crystal & symmetry & theory & splitting between the top valence band and the next same-spin band [eV] \\
\hline
grattarolaite (Fe$_{3}$O$_{3}$(PO$_{4}$)) & R3m, no. 160 & r2SCAN+U & 0.10 \\
FeRuO$_{4}$ & P2$_{1}$/c, no. 14 & r2SCAN+U & 0.22 \\
Fe(SeO$_{3}$)F & P2$_{1}$/c, no. 14 & r2SCAN+U & 0.00 \\
AlB$_{12}$C$_{2}$ & Cm, no. 8 & DFT (r2SCAN) & 0.83 \\